Computed values

Crystal & Space group & Functional & Result \\
\hline
CaMg2As2 & P-3m1 & r2SCAN & band edge's slope at 300 K (valence edge at a fixed lattice) 0.10 meV/K; band edge's zero point shift (valence edge at a fixed lattice) 30 meV; band edge's shift at 300 K (valence edge at a fixed lattice) 48 meV \\
α-Ga$_{4}$GeO$_{8}$ & - & r2SCAN & band edge's slope at 300 K (valence edge at a fixed lattice) 0.42 meV/K; band edge's zero point shift (valence edge at a fixed lattice) 368 meV; band edge's shift at 300 K (valence edge at a fixed lattice) 436 meV \\
β-Li$_{2}$SnO$_{3}$ & - & r2SCAN & band edge's slope at 300 K (valence edge at a fixed lattice) 0.43 meV/K; band edge's zero point shift (valence edge at a fixed lattice) 421 meV; band edge's shift at 300 K (valence edge at a fixed lattice) 479 meV \\
Mg2CdSeS2 & Cmc21 & r2SCAN & band edge's slope at 300 K (conduction edge at a fixed lattice) -0.34 meV/K; band edge's zero point shift (conduction edge at a fixed lattice) -60 meV; band edge's shift at 300 K (conduction edge at a fixed lattice) -133 meV \\
α-cristobalite SiO$_{2}$ & - & r2SCAN & band edge's slope at 300 K (conduction edge at a fixed lattice) -0.39 meV/K; band edge's zero point shift (conduction edge at a fixed lattice) -250 meV; band edge's shift at 300 K (conduction edge at a fixed lattice) -321 meV \\
stannite Cu$_{2}$CdGeS$_{4}$ & - & r2SCAN & band edge's slope at 300 K (conduction edge at a fixed lattice) -0.14 meV/K; band edge's zero point shift (conduction edge at a fixed lattice) -35 meV; band edge's shift at 300 K (conduction edge at a fixed lattice) -62 meV \\
Cu2 Mg1 Se4 Si1 & No. 31 & r2SCAN & band edge's slope at 300 K (conduction edge at a fixed lattice) -0.21 meV/K; band edge's zero point shift (conduction edge at a fixed lattice) -36 meV; band edge's shift at 300 K (conduction edge at a fixed lattice) -80 meV \\
2-MnP$_{4}$ & - & r2SCAN & band edge's slope at 300 K (conduction edge at a fixed lattice) -0.17 meV/K; band edge's zero point shift (conduction edge at a fixed lattice) -53 meV; band edge's shift at 300 K (conduction edge at a fixed lattice) -80 meV \\
Ge1 In1 S3 & No. 162 & r2SCAN & band edge's slope at 300 K (valence edge at a fixed lattice) 0.26 meV/K; band edge's zero point shift (valence edge at a fixed lattice) 86 meV; band edge's shift at 300 K (valence edge at a fixed lattice) 136 meV \\
Mg1 O4 Zn3 & No. 8 & r2SCAN & band edge's slope at 300 K (valence edge at a fixed lattice) 0.24 meV/K; band edge's zero point shift (valence edge at a fixed lattice) 182 meV; band edge's shift at 300 K (valence edge at a fixed lattice) 221 meV \\
Be2 Cu1 Ga1 Se4 & No. 121 & r2SCAN & band edge's slope at 300 K (valence edge at a fixed lattice) 0.07 meV/K; band edge's zero point shift (valence edge at a fixed lattice) 30 meV; band edge's shift at 300 K (valence edge at a fixed lattice) 43 meV \\
As1 In4 P3 & No. 38 & r2SCAN & band edge's slope at 300 K (conduction edge at a fixed lattice) -0.11 meV/K; band edge's zero point shift (conduction edge at a fixed lattice) -16 meV; band edge's shift at 300 K (conduction edge at a fixed lattice) -42 meV \\
As1 Ga4 P3 & No. 215 & r2SCAN & band edge's slope at 300 K (conduction edge at a fixed lattice) -0.22 meV/K; band edge's zero point shift (conduction edge at a fixed lattice) -35 meV; band edge's shift at 300 K (conduction edge at a fixed lattice) -81 meV \\
Ba1 Bi2 O6 & No. 162 & r2SCAN & band edge's slope at 300 K (valence edge at a fixed lattice) 0.58 meV/K; band edge's zero point shift (valence edge at a fixed lattice) 245 meV; band edge's shift at 300 K (valence edge at a fixed lattice) 358 meV \\
alpha-BaZn$_{2}$As$_{2}$ & - & r2SCAN & band edge's slope at 300 K (valence edge at a fixed lattice) -0.01 meV/K; band edge's zero point shift (valence edge at a fixed lattice) 12 meV; band edge's shift at 300 K (valence edge at a fixed lattice) 7 meV \\
olivine-type Ca$_{2}$SiS$_{4}$ & - & r2SCAN & band edge's slope at 300 K (valence edge at a fixed lattice) 0.42 meV/K; band edge's zero point shift (valence edge at a fixed lattice) 143 meV; band edge's shift at 300 K (valence edge at a fixed lattice) 222 meV \\
periclase (MgO) & - & r2SCAN & band edge's slope at 300 K (conduction edge at a fixed lattice) -0.25 meV/K; band edge's zero point shift (conduction edge at a fixed lattice) -231 meV; band edge's shift at 300 K (conduction edge at a fixed lattice) -263 meV \\
Bi2 O2 Se1 & No. 139 & r2SCAN & band edge's slope at 300 K (valence edge at a fixed lattice) 0.08 meV/K; band edge's zero point shift (valence edge at a fixed lattice) 73 meV; band edge's shift at 300 K (valence edge at a fixed lattice) 78 meV \\
SrMg2(PO4)2 & P-3 & r2SCAN & band edge's slope at 300 K (conduction edge at a fixed lattice) -0.48 meV/K; band edge's zero point shift (conduction edge at a fixed lattice) -231 meV; band edge's shift at 300 K (conduction edge at a fixed lattice) -321 meV \\
B1 S2 & No. 14 & r2SCAN & band edge's slope at 300 K (conduction edge at a fixed lattice) -0.27 meV/K; band edge's zero point shift (conduction edge at a fixed lattice) -86 meV; band edge's shift at 300 K (conduction edge at a fixed lattice) -135 meV \\
S4 Sn1 Sr2 & No. 40 & r2SCAN & band edge's slope at 300 K (conduction edge at a fixed lattice) -0.73 meV/K; band edge's zero point shift (conduction edge at a fixed lattice) -139 meV; band edge's shift at 300 K (conduction edge at a fixed lattice) -283 meV \\
Ca3 Mo1 O6 & No. 148 & r2SCAN & band edge's slope at 300 K (conduction edge at a fixed lattice) -0.27 meV/K; band edge's zero point shift (conduction edge at a fixed lattice) -304 meV; band edge's shift at 300 K (conduction edge at a fixed lattice) -338 meV \\
Al2 Ca1 O4 & No. 11 & r2SCAN & band edge's slope at 300 K (valence edge at a fixed lattice) 0.24 meV/K; band edge's zero point shift (valence edge at a fixed lattice) 360 meV; band edge's shift at 300 K (valence edge at a fixed lattice) 392 meV \\
Cu1 Ge1 Se7 Y3 & No. 173 & r2SCAN & band edge's slope at 300 K (valence edge at a fixed lattice) 0.23 meV/K; band edge's zero point shift (valence edge at a fixed lattice) 42 meV; band edge's shift at 300 K (valence edge at a fixed lattice) 89 meV \\
Cd3ZnTe4 & P-43m & r2SCAN & band edge's slope at 300 K (valence edge at a fixed lattice) 0.15 meV/K; band edge's zero point shift (valence edge at a fixed lattice) 21 meV; band edge's shift at 300 K (valence edge at a fixed lattice) 55 meV \\
As1 Au1 Ge1 & No. 5 & r2SCAN & band edge's slope at 300 K (valence edge at a fixed lattice) 0.15 meV/K; band edge's zero point shift (valence edge at a fixed lattice) 16 meV; band edge's shift at 300 K (valence edge at a fixed lattice) 49 meV \\
O12 W1 Y6 & No. 148 & r2SCAN & band edge's slope at 300 K (valence edge at a fixed lattice) 0.59 meV/K; band edge's zero point shift (valence edge at a fixed lattice) 355 meV; band edge's shift at 300 K (valence edge at a fixed lattice) 460 meV \\
Al2 C1 O1 & No. 166 & r2SCAN & band edge's slope at 300 K (conduction edge at a fixed lattice) -0.26 meV/K; band edge's zero point shift (conduction edge at a fixed lattice) -187 meV; band edge's shift at 300 K (conduction edge at a fixed lattice) -224 meV \\
1T-ZrS2 & P-3m1 & r2SCAN & band edge's slope at 300 K (valence edge at a fixed lattice) 0.06 meV/K; band edge's zero point shift (valence edge at a fixed lattice) 65 meV; band edge's shift at 300 K (valence edge at a fixed lattice) 68 meV \\
RbNa2SmI6 & R3 & r2SCAN & band edge's slope at 300 K (conduction edge at a fixed lattice) -0.58 meV/K; band edge's zero point shift (conduction edge at a fixed lattice) -142 meV; band edge's shift at 300 K (conduction edge at a fixed lattice) -273 meV \\
Cd1 Te2 Zn1 & No. 115 & r2SCAN & band edge's slope at 300 K (conduction edge at a fixed lattice) -0.14 meV/K; band edge's zero point shift (conduction edge at a fixed lattice) -13 meV; band edge's shift at 300 K (conduction edge at a fixed lattice) -49 meV \\
Ba1 Te3 & No. 113 & r2SCAN & band edge's slope at 300 K (conduction edge at a fixed lattice) -0.24 meV/K; band edge's zero point shift (conduction edge at a fixed lattice) -28 meV; band edge's shift at 300 K (conduction edge at a fixed lattice) -84 meV \\